compound	symmetry	case	theory	result
wurtzite ZnTe	P6_3mc	Ga dopant on a Zn site (GaZn), 5.56% Ga doping, +1% biaxial strain in the (0001) plane	GGA-PBE	lattice constant a 4.403 Å; lattice constant c 7.132 Å; mean distance from the doped site to its 4 nearest neighbours 2.774 Å; change in volume per atom 0.316 %
orthorhombic Mg3SSeTe	Imm2	As dopant on a S site (AsS), 1 in every 5 substituted	r²SCAN	lattice constant a 4.319 Å; lattice constant b 4.321 Å; lattice constant c 17.69 Å; mean distance from the doped site to its 4 nearest neighbours 2.638 Å; change in volume per atom 1.311 %
tetragonal intermetallic Co2FeAl	P4/mmm	Ge dopant on an Al site (GeAl), 25% Ge doping	GGA-PBE	lattice constant a 2.873 Å; lattice constant c 5.655 Å; mean distance from the doped site to its 8 nearest neighbours 2.484 Å; change in volume per atom 0.339 %
rhombohedral bismuth telluride (Bi2Te3)	R-3m	Cl dopant on a Te site (ClTe) (3-fold site), 1 in every 21 substituted	PBE+D3(BJ)	lattice constant a 4.421 Å; lattice constant c 29.81 Å; mean distance from the doped site to its 3 nearest neighbours 2.997 Å; change in volume per atom 0.005 %
ZnSiO3	R32	Ga substituting for Si, 1 in 8	GGA-PBEsol	lattice constant a 4.933 Å; lattice constant c 12.88 Å; mean distance from the doped site to its 6 nearest neighbours 1.990 Å; change in volume per atom 1.502 %
ScInSi2O7	C2	Sn substituting for In, 1 in 4	r²SCAN	lattice constant a 6.624 Å; lattice constant b 8.573 Å; lattice constant c 4.691 Å; mean distance from the doped site to its 6 nearest neighbours 2.250 Å; change in volume per atom 0.501 %
tetragonal iron indium sulfide (FeIn2S4)	I4_1/amd	Ag dopant on a Fe site (AgFe), 1 in every 4 substituted	GGA-PBE	lattice constant a 7.594 Å; lattice constant c 10.74 Å; mean distance from the doped site to its 4 nearest neighbours 2.517 Å; change in volume per atom 1.993 %
trigonal gallium aluminum phosphide (GaAlP2)	P3m1	-	LDA	lattice constant a 3.821 Å; lattice constant c 18.89 Å